DFT results

At the r2SCAN meta-GGA level, the Cu-decorated (20-21)[1-210] symmetric tilt grain boundary in hcp Ru (1.39 solute atoms per nm²) (remark: this method missed its lab check) shows a most negative segregation energy among the sites, from the most stable site in bulk Ru (negative = attractive) of -0.58 eV.